With harmonic transition-state theory on RPBE//rev-vdW-DF2, we obtain for the reaction Ir(EtCp)* + H* → Ir* + EtCpH* on Ir(211) (EtCpH: 1-ethylcyclopentadiene) (remark: an adsorbate's ring lies on the surface, and has nearly left its metal; the saddle is only one stage's, and another may be higher; DFT didn't follow the whole path) a common logarithm of the rate constant of the forward reaction in s⁻¹ per site, at 200 °C and unit coverages of -0.8, a common logarithm of the rate constant of the forward reaction in s⁻¹ per site, at 300 °C and unit coverages of 1.8 and a common logarithm of the rate constant of the forward reaction in s⁻¹ per site, at 400 °C and unit coverages of 3.6.
With harmonic transition-state theory on RPBE//rev-vdW-DF2, we obtain for *CH$_3$CH$_2$I → *CH$_3$CHI + *H on Mo(110) predosed with chlorine to 8.9 atoms nm⁻² (slab cell with a surface area of 1.12 nm²) (remark: the layer rearranges into a higher form than its reference, and a lower one may exist; the reactant is unbound in this method, so this means little) a log10(k$_f$/s⁻¹) at 200 °C of -18.6, a log10(k$_f$/s⁻¹) at 300 °C of -13.3 and a log10(k$_f$/s⁻¹) at 400 °C of -9.5.
With harmonic transition-state theory on RPBE//rev-vdW-DF2, we obtain for the reaction Rh(acac)(CO)2* → Rh(CH3C(O)CHC(CH2)O)(CO)2* + H* on Rh(111) precovered with 5.1 C2H5 per nm² (1.57 nm² cell, acac: acetylacetonate) (remark: the barrier may be too high, as the path starts above the reactants' lowest state; may be too fast, as any rise to the separated fragments isn't counted; the reactant is unbound in this method, so this means little) a log10(k$_f$/s⁻¹) at 200 °C of -18.9, a log10(k$_f$/s⁻¹) at 300 °C of -13.5 and a log10(k$_f$/s⁻¹) at 400 °C of -9.6.
With harmonic transition-state theory on r²SCAN+rVV10//rev-vdW-DF2, we obtain for the surface reaction HCOOH_ads → COOH_ads + H_ads on Ru(0001) with 5.9 × 10¹⁴ cm⁻² of preadsorbed CO (slab cell with a surface area of 1.02 nm²) (remark: the same calculation in rev-vdW-DF2 missed its lab check on clean surfaces' barriers; the barrier may be too high, as the path starts above the reactants' lowest state) a log10(k$_f$/s⁻¹) at 200 °C of 10.5, a log10(k$_f$/s⁻¹) at 300 °C of 10.9, a log10(k$_f$/s⁻¹) at 400 °C of 11.2 and a log10 of the site-normalized backward rate constant in s⁻¹ at unit coverages, 300 °C of 4.2.
Calculations on the reaction HiPr-amd* → iPr-amd* + H* on Al/Cu-terminated θ-CuAl2(101) (HiPr-amd: N,N'-diisopropylacetamidine, iPr-amd: N,N'-diisopropylacetamidinate) with harmonic transition-state theory on optB88-vdW//rev-vdW-DF2 (remark: the same calculation in rev-vdW-DF2 missed its lab check on barriers) yield a log10(k$_f$/s⁻¹) at 200 °C of 6.9, a log10(k$_f$/s⁻¹) at 300 °C of 8.0, a log10(k$_f$/s⁻¹) at 400 °C of 8.7, a log10 of the site-normalized backward rate constant in s⁻¹ at unit coverages, 300 °C of 2.5 and a log10 of the reactive sticking coefficient at 300 °C of 0.0.
Calculations on the reaction Ni(EtCp)2* → Ni(cyclo[C(CHCH3)CHCHCHCH])(EtCp)* + H* on Al/Ni-terminated NiAl(110) precovered with 11.0 H per nm² (slab cell with a surface area of 1.64 nm²) with harmonic transition-state theory on rev-vdW-DF2 (remark: this method missed its lab check on clean surfaces' barriers; may be too fast, as any rise to the separated fragments isn't counted) yield a log10(k$_f$/s⁻¹) at 200 °C of 1.8, a log10(k$_f$/s⁻¹) at 300 °C of 3.7, a log10(k$_f$/s⁻¹) at 400 °C of 5.0 and a log10 of the reactive uptake coefficient at 300 °C, excluding site blocking by the layer of -7.6.